DFT results

- wurtzite gallium(III) nitride, (Fe(Ga) + N(i)) complex, charge -1, Cs symmetry: RPBE at r²SCAN's lattice length of the defect's N-N bond 1.413 Å
- β-trisilicon tetranitride in P63/m, point defect N(i), charge 0, C1 but nearly Cs symmetry: HSE06 at r²SCAN's lattice length of the defect's N-N bond 1.306 Å